ωB97M-V//ωB97X-D3(BJ) run on reaction RhF(OH)⁺(g) → Rh(OH)⁺(g) + F(g) (remark: not checked against measurements; a ground state's spin is unsure) finished: 0 K dissociation energy = 2.81 eV
ωB97M-V//ωB97X-D3(BJ) run on dissociation of gaseous GaO(OH)⁻ into GaO⁻ and OH (remark: not checked against measurements) finished: 0 K dissociation energy = 2.43 eV
ωB97M-V//ωB97X-D3(BJ) run on gas-phase dissociation GeH2(iPr)⁻ → GeH2⁻ + iPr (remark: not checked against measurements) finished: 0 K dissociation energy = 2.30 eV
ωB97M-V//ωB97X-D3(BJ) run on anion dissociation (AsHI⁻ → AsH + I⁻, gas phase) (remark: not checked against measurements) finished: 0 K dissociation energy = 0.78 eV
ωB97M-V//ωB97X-D3(BJ) run on gas-phase dissociation TaCl3(OiPr)⁺ → TaCl3 + OiPr⁺ (rearranged) (remark: not checked against measurements; a ground state's spin is unsure; spin-contaminated) finished: 0 K dissociation energy = 3.77 eV
ωB97M-V//ωB97X-D3(BJ) run on the gas-phase dissociation Ta(NtBu)Br⁺ → Ta(NtBu) + Br⁺ (remark: not checked against measurements; includes a large, rough spin-orbit shift) finished: 0 K dissociation energy = 8.57 eV
ωB97M-V//ωB97X-D3(BJ) run on gas-phase dissociation Ta(O)H(OiPr)2⁻ → Ta(O)H(OiPr) + OiPr⁻ (remark: not checked against measurements; the ion is at best metastable; a dipole-bound anion wouldn't show in this basis) finished: 0 K dissociation energy = 3.68 eV
ωB97M-V//ωB97X-D3(BJ) run on gas-phase dissociation EtCpH⁺ → C5H5⁺ (SMILES [C]1=CC=CC1) + C2H5, parent molecule: 1-ethylcyclopentadiene (remark: not checked against measurements; a ground state's spin is unsure) finished: 0 K dissociation energy = 5.00 eV
ωB97M-V//ωB97X-D3(BJ) run on BH⁺ + PH3 dissociation channel of isolated BH(PH3)⁺ (remark: not checked against measurements) finished: 0 K dissociation energy = 3.47 eV
ωB97M-V//ωB97X-D3(BJ) run on gas-phase dissociation CuCp(N2)⁺ → Cu(N2) + Cp⁺ (remark: not checked against measurements; a structure keeps a stray imaginary mode; a ligand is only loosely held, with no true bond) finished: 0 K dissociation energy = 4.11 eV
ωB97M-V//ωB97X-D3(BJ) run on Pd + H⁻ dissociation channel of gas-phase PdH⁻ (remark: not checked against measurements) finished: 0 K dissociation energy = 2.38 eV
ωB97M-V//ωB97X-D3(BJ) run on gas-phase unimolecular decomposition of the ZnH(NiPr2) cation to Zn(NiPr2) + H⁺ (remark: not checked against measurements) finished: 0 K dissociation energy = 9.78 eV
ωB97M-V//ωB97X-D3(BJ) run on anion dissociation (FeI2⁻ → FeI + I⁻, gas phase) (remark: not checked against measurements; a ground state's spin is unsure) finished: 0 K dissociation energy = 3.01 eV
ωB97M-V//ωB97X-D3(BJ) run on gas-phase dissociation ZnCl2(NHMe2)⁻ → ZnCl(NHMe2)⁻ (as loosely held pieces) + Cl (remark: not checked against measurements) finished: 0 K dissociation energy = 3.37 eV
ωB97M-V//ωB97X-D3(BJ) run on gas-phase dissociation SiMe2Cl2⁻ → SiMe2Cl + Cl⁻ (remark: not checked against measurements; the ion is at best metastable) finished: 0 K dissociation energy = 1.25 eV
ωB97M-V//ωB97X-D3(BJ) run on formation of F⁺ and InHF by cleavage of the rearranged molecular ion InHF2⁺ in the gas phase (remark: not checked against measurements) finished: 0 K dissociation energy = 13.28 eV
ωB97M-V//ωB97X-D3(BJ) run on gas-phase dissociation SiF2(NEtMe)⁺ → SiF2⁺ + NEtMe (remark: not checked against measurements) finished: 0 K dissociation energy = 5.70 eV
ωB97M-V//ωB97X-D3(BJ) run on the gas-phase dissociation InMe2(iBu)⁺ → InMe(iBu)⁺ + CH3 (remark: not checked against measurements) finished: 0 K dissociation energy = 0.72 eV
ωB97M-V//ωB97X-D3(BJ) run on gas-phase unimolecular decomposition of the SiCl3(NH3) cation to SiCl2(NH3) + Cl⁺ (remark: not checked against measurements) finished: 0 K dissociation energy = 9.95 eV
ωB97M-V//ωB97X-D3(BJ) run on the gas-phase dissociation (SiMe2OMe)2O⁻ (in loosely held pieces) → CH3OSi(CH3)OSi(CH3)2OCH3 + CH3⁻, parent molecule: 1,3-dimethoxytetramethyldisiloxane (remark: not checked against measurements; the ion is at best metastable) finished: 0 K dissociation energy = 3.68 eV
ωB97M-V//ωB97X-D3(BJ) run on gas-phase dissociation GeHMeCl⁺ → GeHCl + CH3⁺ (remark: not checked against measurements) finished: 0 K dissociation energy = 4.08 eV
ωB97M-V//ωB97X-D3(BJ) run on dissociation of gaseous AlH2(NCO)⁻ into AlH2 and NCO⁻ (remark: not checked against measurements) finished: 0 K dissociation energy = 2.47 eV
ωB97M-V//ωB97X-D3(BJ) run on gas-phase reaction BHFCl⁻ → BHCl⁻ + F (remark: not checked against measurements; the ion is at best metastable) finished: 0 K dissociation energy = 6.21 eV
ωB97M-V//ωB97X-D3(BJ) run on the gas-phase dissociation AsHPh⁻ → AsH + Ph⁻ (remark: not checked against measurements) finished: 0 K dissociation energy = 3.34 eV
ωB97M-V//ωB97X-D3(BJ) run on gas-phase dissociation SiEtCl2⁻ → SiCl2⁻ + C2H5 (remark: not checked against measurements) finished: 0 K dissociation energy = 2.97 eV
ωB97M-V//ωB97X-D3(BJ) run on gas-phase dissociation SiMe2(NMe2)⁺ → SiMe2⁺ + NMe2 (remark: not checked against measurements) finished: 0 K dissociation energy = 5.20 eV
ωB97M-V//ωB97X-D3(BJ) run on SnCl3⁺ + SiCl3 dissociation channel of isolated Sn(SiCl3)Cl3⁺ (remark: not checked against measurements) finished: 0 K dissociation energy = 1.41 eV
ωB97M-V//ωB97X-D3(BJ) run on gas-phase unimolecular decomposition of the MoHCl2 cation to MoHCl + Cl⁺ (remark: not checked against measurements) finished: 0 K dissociation energy = 8.08 eV
ωB97M-V//ωB97X-D3(BJ) run on gas-phase dissociation Mg(OH)(OMe)⁺ → Mg(OH)⁺ + OCH3 (remark: not checked against measurements) finished: 0 K dissociation energy = 2.17 eV
ωB97M-V//ωB97X-D3(BJ) run on gas-phase fragmentation [CuHCl]⁺ (rearranged structure) → [CuCl]⁺ + H (remark: not checked against measurements) finished: 0 K dissociation energy = 4.23 eV
ωB97M-V//ωB97X-D3(BJ) run on the gas-phase dissociation HfCl3(OCH2CF3)⁺ (rearranged) → HfCl2(OCH2CF3)⁺ (rearranged) + Cl (remark: not checked against measurements) finished: 0 K dissociation energy = 1.25 eV
ωB97M-V//ωB97X-D3(BJ) run on gas-phase dissociation In(NHMe)3⁺ → In(NHMe)2 + NHMe⁺ (rearranged) (remark: not checked against measurements) finished: 0 K dissociation energy = 1.10 eV